First-principles data

Crystal	Symmetry	Case	experiment	Functional	Remark	Result
AlNiFeTi	#216	+1.5% biaxial strain in the (001) plane	-	PET-OMat-S (machine-learned potential)	-	volume 12.7 Å³ per atom
HgHf2Ti	P4/mmm	-	-	mBEEF	-	volume 19.7 Å³ per atom
Zn2MgP2	#164	-	-	HSE06 hybrid DFT	-	bulk modulus 78 GPa
LaYGa2In2	P-3m1	-	-	PET-OMAD-S (machine-learned potential)	-	formation energy -0.54 eV per atom
ZnCdMgO3	#186	-	-	PET-OMAD-S (machine-learned potential)	-	lowest optical phonon at the zone centre (negative if imaginary) 36.86 cm⁻¹; mean lattice thermal conductivity at 300 K 13.51 W/(m K); lattice thermal conductivity across the c axis at 300 K 15.73 W/(m K); lattice thermal conductivity along the c axis at 300 K 9.049 W/(m K); mean lattice thermal conductivity at 300 K with a single isotope of each element 14.17 W/(m K)
GaSnCsF6	#1	-1.2% uniaxial strain along [001]	-	HSE06 hybrid DFT	doubtful: this method may have relaxed the cell to another structure than the given one	lowest optical phonon at the zone centre (negative if imaginary) 16.54 cm⁻¹
DyIrSi3	I4mm	+2% uniaxial strain along [100]	unstrained DyIrSi3 (I4mm): ordered moment = 8.7 μB (for Dy, average moment, incommensurate modulated structure, 161Dy Mossbauer)	PBEsol+SOC	-	density of states within about 0.2 eV of the Fermi level 1.572 states/eV per atom; largest spin moment on one atom 4.497 μB; largest orbital moment on one atom, in size 2.828 μB
Bi6Ag3PtNi2	#148	+1% biaxial strain in the (0001) plane, other dimensions held	-	r2SCAN meta-GGA	without LO-TO splitting	highest zone-center phonon frequency 156 cm⁻¹
Al2PtHf6	#189	-	-	HSE06 hybrid DFT	-	lowest optical phonon at the zone centre (negative if imaginary) 88.14 cm⁻¹
Pd2PtTi	#123	-	-	r2SCAN meta-GGA	-	density 12.75 g/cm³; mean distance to the nearest neighbour 2.740 Å; lattice constant a 3.874 Å; lattice constant c 3.956 Å; mean distance from the Ti site to its 12 nearest neighbours 2.759 Å
SnAu2	#139	-	-	mBEEF	-	volume 19.4 Å³ per atom
NiScGe	#186	-	-	PET-OMat-S (machine-learned potential)	-	lowest optical phonon at the zone centre (negative if imaginary) 86.57 cm⁻¹
Ga2Cu2MgSr	#164	-	-	r2SCAN meta-GGA	-	resistivity from phonons at 300 K (in the basal plane) 8.003 μΩ cm; resistivity from phonons at 300 K (along c) 127.2 μΩ cm; electron-phonon coupling constant λ 0.325; electrons' mean free path at 300 K 12.45 nm
GaPd	#221	-	-	HSEsol	without LO-TO splitting	highest zone-center phonon frequency 156 cm⁻¹
Cs2KPdCl5F	Cm	-	-	r2SCAN meta-GGA	-	density 3.482 g/cm³; mean distance to the nearest neighbour 2.542 Å; lattice constant a 9.785 Å; lattice constant b 11.10 Å; lattice constant c 7.136 Å; β of the conventional cell 131.6 °
Zr2Ta4C3	#156	-	-	r2SCAN+SOC	-	volume 14.8 Å³ per atom
InLuF4	#15	-	-	mBEEF	doubtful: it includes the strain energy of another functional's geometry	formation energy -3.45 eV per atom
Ir7Co	#225	-	-	PET-OMat-S (machine-learned potential)	without LO-TO splitting	highest zone-center phonon frequency 204 cm⁻¹
Ca2BiSbO6	R-3	-	-	HSE06 hybrid DFT	without LO-TO splitting	highest zone-center phonon frequency 692 cm⁻¹
LiAu3Y4	#123	+1.2% biaxial strain in the (001) plane	-	DFT-LDA	-	density of states within about 0.2 eV of the Fermi level 0.737 states/eV per atom; energy relative to the unstrained cell 2.487 meV/atom; mean in-plane stress, positive in tension 1.490 GPa
D03 YMg3	-	-	-	HISS	-	calculated band gap 0.00 eV
TlCl2Br	#8	-	-	SevenNet-l3i5+D3(BJ) (machine-learned potential)	-	volume 30.0 Å³ per atom
Pd3NiSi8	#221	-	-	r2SCAN meta-GGA	-	lattice constant a 5.679 Å; density 5.465 g/cm³; mean distance to the nearest neighbour 2.397 Å
ZnCuY2Sb2O2	#115	-	-	r2SCAN meta-GGA	-	density of states within about 0.2 eV of the Fermi level 0.148 states/eV per atom